Formula; Method; Strongest segregation energy [eV]; Excess volume per solute atom [Å3]
B in Pt at 550 K; DFT-r2SCAN; -1.16; 9.26